DFT results

When LiNi₄Al₃ [#123] is calculated with DFT-r2SCAN, the plasma frequency ωp is 6.03 eV, the rms band velocity at the Fermi level is 6.30 ×10⁵ m/s, the product of resistivity and mean free path is 8.77 ×10⁻¹⁶ Ω m², the minimum plasma energy ħω_p is 6.00 eV, the ωp,max is 6.08 eV and the ρ0λ along the best axis is 8.68 ×10⁻¹⁶ Ω m². We ran DFT-r2SCAN on Hf₆C₅O [#12] and found that its plasma frequency ωp is 5.09 eV, its rms band velocity at the Fermi level is 8.15 ×10⁵ m/s, its product of resistivity and mean free path is 15.7 ×10⁻¹⁶ Ω m², its minimum plasma energy ħω_p is 4.99 eV, its ωp,max is 5.14 eV and its ρ0λ along the best axis is 15.3 ×10⁻¹⁶ Ω m². When Ti₄MnFe₃ [#123] is calculated with DFT-r2SCAN, the plasma frequency ωp is 3.66 eV, the rms band velocity at the Fermi level is 4.31 ×10⁵ m/s, the product of resistivity and mean free path is 17.8 ×10⁻¹⁶ Ω m², the minimum plasma energy ħω_p is 2.69 eV, the ωp,max is 4.06 eV and the ρ0λ along the best axis is 14.2 ×10⁻¹⁶ Ω m². We ran DFT-r2SCAN on La₈Rh₃Pt₂ [#12] and found that its plasma frequency ωp is 1.98 eV, its rms band velocity at the Fermi level is 2.50 ×10⁵ m/s, its product of resistivity and mean free path is 34.3 ×10⁻¹⁶ Ω m², its minimum plasma energy ħω_p is 1.74 eV, its ωp,max is 2.21 eV and its ρ0λ along the best axis is 28.7 ×10⁻¹⁶ Ω m². We ran DFT-r2SCAN on ErMgAg [#189] and found that its plasma frequency ωp is 4.04 eV, its rms band velocity at the Fermi level is 4.34 ×10⁵ m/s, its product of resistivity and mean free path is 14.4 ×10⁻¹⁶ Ω m², its minimum plasma energy ħω_p is 3.41 eV, its ωp,max is 5.07 eV and its ρ0λ along the best axis is 8.69 ×10⁻¹⁶ Ω m². We ran DFT-r2SCAN on RhIrAl2 [Fm-3m] and found that its plasma frequency ωp is 4.81 eV, its rms band velocity at the Fermi level is 6.17 ×10⁵ m/s and its product of resistivity and mean free path is 18.0 ×10⁻¹⁶ Ω m². When CaFeCoAs₂ [#119] is calculated with DFT-r2SCAN, the plasma frequency ωp is 2.46 eV, the rms band velocity at the Fermi level is 2.89 ×10⁵ m/s, the product of resistivity and mean free path is 26.0 ×10⁻¹⁶ Ω m², the minimum plasma energy ħω_p is 2.31 eV, the ωp,max is 2.75 eV and the ρ0λ along the best axis is 23.7 ×10⁻¹⁶ Ω m². When Sr₂Pd₈P [#38] is calculated with DFT-r2SCAN, the plasma frequency ωp is 3.10 eV, the rms band velocity at the Fermi level is 4.04 ×10⁵ m/s, the product of resistivity and mean free path is 22.0 ×10⁻¹⁶ Ω m², the minimum plasma energy ħω_p is 1.94 eV, the ωp,max is 3.64 eV and the ρ0λ along the best axis is 15.7 ×10⁻¹⁶ Ω m². We ran DFT-r2SCAN on BaCu2Sb2 [I4/mmm] and found that its plasma frequency ωp is 2.76 eV, its rms band velocity at the Fermi level is 4.58 ×10⁵ m/s, its product of resistivity and mean free path is 32.6 ×10⁻¹⁶ Ω m², its minimum plasma energy ħω_p is 2.52 eV, its ωp,max is 2.87 eV and its ρ0λ along the best axis is 30.4 ×10⁻¹⁶ Ω m². When Ca₃EuV₄O₁₂ [#6] is calculated with r2SCAN+U, the plasma frequency ωp is 1.26 eV, the rms band velocity at the Fermi level is 1.51 ×10⁵ m/s, the product of resistivity and mean free path is 78.2 ×10⁻¹⁶ Ω m², the minimum plasma energy ħω_p is 0.05 eV, the ωp,max is 1.68 eV and the ρ0λ along the best axis is 39.6 ×10⁻¹⁶ Ω m². We ran DFT-r2SCAN on Zr₂Pd₂Al [#127] and found that its plasma frequency ωp is 3.66 eV, its rms band velocity at the Fermi level is 4.21 ×10⁵ m/s, its product of resistivity and mean free path is 16.3 ×10⁻¹⁶ Ω m², its minimum plasma energy ħω_p is 2.73 eV, its ωp,max is 5.03 eV and its ρ0λ along the best axis is 9.29 ×10⁻¹⁶ Ω m². When Hf₂Ti₃Cu₂ [#160] is calculated with DFT-r2SCAN, the plasma frequency ωp is 2.00 eV, the rms band velocity at the Fermi level is 2.03 ×10⁵ m/s, the product of resistivity and mean free path is 27.0 ×10⁻¹⁶ Ω m², the minimum plasma energy ħω_p is 1.99 eV, the ωp,max is 2.01 eV and the ρ0λ along the best axis is 26.4 ×10⁻¹⁶ Ω m². When Cu2AgAu2Ga2 [C2/m] is calculated with DFT-r2SCAN, the plasma frequency ωp is 6.77 eV, the rms band velocity at the Fermi level is 10.2 ×10⁵ m/s, the product of resistivity and mean free path is 11.4 ×10⁻¹⁶ Ω m², the minimum plasma energy ħω_p is 6.12 eV, the ωp,max is 7.45 eV and the ρ0λ along the best axis is 9.72 ×10⁻¹⁶ Ω m². We ran DFT-r2SCAN on Ni₅Pd₃ [#123] and found that its plasma frequency ωp is 5.97 eV, its rms band velocity at the Fermi level is 3.96 ×10⁵ m/s, its product of resistivity and mean free path is 7.20 ×10⁻¹⁶ Ω m², its minimum plasma energy ħω_p is 4.97 eV, its ωp,max is 6.42 eV and its ρ0λ along the best axis is 5.89 ×10⁻¹⁶ Ω m². When La₂Rh₄Sb₃Te [#115] is calculated with DFT-r2SCAN, the plasma frequency ωp is 2.99 eV, the rms band velocity at the Fermi level is 3.42 ×10⁵ m/s, the product of resistivity and mean free path is 21.1 ×10⁻¹⁶ Ω m², the minimum plasma energy ħω_p is 1.70 eV, the ωp,max is 3.46 eV and the ρ0λ along the best axis is 16.3 ×10⁻¹⁶ Ω m². When MnCoPdAl [F-43m] is calculated with DFT-r2SCAN, the plasma frequency ωp is 5.71 eV, the rms band velocity at the Fermi level is 8.53 ×10⁵ m/s, the product of resistivity and mean free path is 13.6 ×10⁻¹⁶ Ω m² and the charge-current spin polarization Pj is 96 %. We ran DFT-r2SCAN on Zr₄RhIr [#97] and found that its plasma frequency ωp is 3.30 eV, its rms band velocity at the Fermi level is 2.70 ×10⁵ m/s, its product of resistivity and mean free path is 13.7 ×10⁻¹⁶ Ω m², its minimum plasma energy ħω_p is 3.18 eV, its ωp,max is 3.52 eV and its ρ0λ along the best axis is 13.1 ×10⁻¹⁶ Ω m². We ran DFT-r2SCAN on Ta₂NbMo₈ [#12] and found that its plasma frequency ωp is 6.52 eV, its rms band velocity at the Fermi level is 7.38 ×10⁵ m/s, its product of resistivity and mean free path is 9.14 ×10⁻¹⁶ Ω m², its minimum plasma energy ħω_p is 6.02 eV, its ωp,max is 6.85 eV and its ρ0λ along the best axis is 8.56 ×10⁻¹⁶ Ω m². When Ca₂Bi [#129] is calculated with r2SCAN+rVV10, the plasma frequency ωp is 1.32 eV, the rms band velocity at the Fermi level is 4.43 ×10⁵ m/s, the product of resistivity and mean free path is 131 ×10⁻¹⁶ Ω m², the minimum plasma energy ħω_p is 1.16 eV, the ωp,max is 1.58 eV and the ρ0λ along the best axis is 104 ×10⁻¹⁶ Ω m². We ran DFT-r2SCAN on MgMnCr₂Se₆ [#146] and found that its plasma frequency ωp is 0.32 eV, its rms band velocity at the Fermi level is 1.78 ×10⁵ m/s, its product of resistivity and mean free path is 953 ×10⁻¹⁶ Ω m², its minimum plasma energy ħω_p is 0.32 eV, its ωp,max is 0.33 eV and its ρ0λ along the best axis is 928 ×10⁻¹⁶ Ω m². When La₈Bi₃SbTe₄ [#166] is calculated with r2SCAN+rVV10, the plasma frequency ωp is 3.56 eV, the rms band velocity at the Fermi level is 6.14 ×10⁵ m/s, the product of resistivity and mean free path is 24.8 ×10⁻¹⁶ Ω m², the minimum plasma energy ħω_p is 3.49 eV, the ωp,max is 3.68 eV and the ρ0λ along the best axis is 23.4 ×10⁻¹⁶ Ω m². We ran DFT-r2SCAN on La₄Rh₃Ga₁₆ [#123] and found that its plasma frequency ωp is 2.71 eV, its rms band velocity at the Fermi level is 5.72 ×10⁵ m/s, its product of resistivity and mean free path is 40.1 ×10⁻¹⁶ Ω m², its minimum plasma energy ħω_p is 1.86 eV, its ωp,max is 3.04 eV and its ρ0λ along the best axis is 32.4 ×10⁻¹⁶ Ω m². When La₂AgZn₂ [#127] is calculated with DFT-r2SCAN, the plasma frequency ωp is 3.21 eV, the rms band velocity at the Fermi level is 3.60 ×10⁵ m/s, the product of resistivity and mean free path is 18.8 ×10⁻¹⁶ Ω m², the minimum plasma energy ħω_p is 3.02 eV, the ωp,max is 3.57 eV and the ρ0λ along the best axis is 15.2 ×10⁻¹⁶ Ω m². When Rb₄Pu₃HfSe₈ [#166] is calculated with r2SCAN+rVV10, the plasma frequency ωp is 0.43 eV, the rms band velocity at the Fermi level is 0.62 ×10⁵ m/s, the product of resistivity and mean free path is 207 ×10⁻¹⁶ Ω m², the minimum plasma energy ħω_p is 0.28 eV, the ωp,max is 0.48 eV and the ρ0λ along the best axis is 157 ×10⁻¹⁶ Ω m².